Simulation summary

When a nearest-neighbor H<sub>i</sub>–V<sub>O</sub> pair in cassiterite (SnO<sub>2</sub>) (charge +1, atom: Sn with 5 O at 2.03 to 2.06 Å and 1 H at 2.12 Å, 2.1 Å from the defect) is calculated with DFT (r2SCAN) (remark: the H fills the vacancy), the ground-state q<sub>Bader</sub>(Sn) is 2.47 e and the Sn Bader charge variation ΔQ with respect to the perfect lattice is -0.11 e.